Q: What does HSE06 give for Sb(Ga) in cubic Ga4SbAs3 (#215) (remark: further charges may be stable)?
A: The zero phonon line (hole capture at charge +1) is 0.50 eV, the relaxation energy (hole capture at charge +1) is 0.26 eV, the mean phonon energy (hole capture at charge +1) is 20 meV, the lower bound on the Huang Rhys factor (hole capture at charge +1) is 13.1 and the classical barrier to nonradiative capture (hole capture at charge +1) is 0.05 eV.

Task: estimate the r2SCAN with HSE06 band edges result for N(i) in CuAu-ordered GaAlN2 (remark: further charges may be stable).
Answer: zero phonon line (hole capture at charge 0) 2.10 eV, relaxation energy (hole capture at charge 0) 1.17 eV, mean phonon energy (hole capture at charge 0) 83 meV, lower bound on the Huang Rhys factor (hole capture at charge 0) 14.1, classical barrier to nonradiative capture (hole capture at charge 0) 0.18 eV and emission peak if radiative (hole capture at charge 0) 0.92 eV

Q: What does r2SCAN with HSE06 band edges give for interstitial Nb in BiNbO4 (P-1) (remark: further charges may be stable)?
A: The zero phonon line (hole capture at charge +4) is 2.60 eV, the relaxation energy (hole capture at charge +4) is 0.79 eV, the mean phonon energy (hole capture at charge +4) is 63 meV, the lower bound on the Huang Rhys factor (hole capture at charge +4) is 12.5, the classical barrier to nonradiative capture (hole capture at charge +4) is 1.02 eV and the emission peak if radiative (hole capture at charge +4) is 1.80 eV.

Q: What does HSE06 give for Al(i) in zinc-blende indium monophosphide?
A: The zero phonon line (hole capture at charge +2) is 0.74 eV, the relaxation energy (hole capture at charge +2) is 0.17 eV, the mean phonon energy (hole capture at charge +2) is 27 meV, the emission peak if radiative (hole capture at charge +2) is 0.57 eV and the emission width at 300 K (hole capture at charge +2) is 0.23 eV.

Q: What does r2SCAN with HSE06 band edges give for interstitial O in Ca4Nb2O9 (P21/c) (remark: further charges may be stable)?
A: The zero phonon line (electron capture at charge -1) is 2.48 eV, the relaxation energy (electron capture at charge -1) is 1.74 eV, the mean phonon energy (electron capture at charge -1) is 69 meV, the lower bound on the Huang Rhys factor (electron capture at charge -1) is 25.2 and the classical barrier to nonradiative capture (electron capture at charge -1) is 0.08 eV.

Task: estimate the r2SCAN with HSE06 band edges result for W on Nb's site in Mg4Nb2O9 (P-3c1).
Answer: zero phonon line (hole capture at charge 0) 4.30 eV, relaxation energy (hole capture at charge 0) 1.03 eV, mean phonon energy (hole capture at charge 0) 79 meV, lower bound on the Huang Rhys factor (hole capture at charge 0) 13.2, classical barrier to nonradiative capture (hole capture at charge 0) 2.59 eV and emission peak if radiative (hole capture at charge 0) 3.27 eV

Task: estimate the r2SCAN with HSE06 band edges result for Nb(Si) in alpha-trisilicon tetranitride (Wyck. 6c, x/a = 0.08, y/b = 0.51, z/c = 0).
Answer: zero phonon line (hole capture at charge 0) 3.07 eV

Task: estimate the r2SCAN with HSE06 band edges result for Al(i) in CuPt-ordered GaAlAs2.
Answer: zero phonon line (electron capture at charge +3) 1.00 eV, relaxation energy (electron capture at charge +3) 0.08 eV, emission peak if radiative (electron capture at charge +3) 0.92 eV and emission width at 300 K (electron capture at charge +3) 0.15 eV